formula; symmetry; system; theory; remark; result
AuAg; No. 187; -; PBEsol; doubtful; density of states within about 0.2 eV of the Fermi energy 0.298 states/eV per atom
ordered In1.5Al0.5O3; No. 146; germanium on the indium site (site 3 of 3), dopant: Ge, 16.7%; r2SCAN; -; "unit-cell parameter a 5.306 Å; unit-cell parameter c 14.00 Å; average distance from the impurity site to the 6 nearest atoms 2.088 Å; per-atom volume change ΔV/V0 -1.655 %"
CdSnAs2; R-3m; -; r2SCAN; -; volume per atom 23 Å³ per atom
ordered Cd0.5Hg0.5Te; No. 1; neutral mercury monovacancy (2-fold site), 24-atom supercell; TPSS; -; "theoretical width of the largest electronic gap close to EF 0.730 eV; theoretical HOMO-LUMO energy gap ΔEHL 0.730 eV"
ordered YTiGe0.5Si0.5; No. 99; neutral titanium monovacancy, 24-atom supercell; LDA; -; density of states within about 0.4 eV of the Fermi energy 1.182 states/eV per atom
SnPtS2Se2; No. 156; neutral tin-on-selenium antisite defect (next to 3 Pt), 24-atom cell, chemical potentials of the pure elements; r2SCAN+D3(BJ); -; formation enthalpy 1.2 eV
C; No. 69; neutral carbon self-interstitial, 24-atom cell, chemical potentials of the pure elements; LDA; doubtful: it includes the strain energy of another functional's geometry; formation enthalpy 7.1 eV
ordered Ta0.5Nb0.5W; No. 10; neutral niobium-on-tungsten antisite defect, 32-atom supercell; r2SCAN; -; density of states within about 0.4 eV of the Fermi energy 0.704 states/eV per atom